| compound | space group | case | functional | work function [eV] |
|---|---|---|---|---|
| PbYb₂S₄ | Pnma, orthorhombic | (001) slab, terminated by Pb over S, S and 2 Yb | r2SCAN+rVV10 | 3.39 |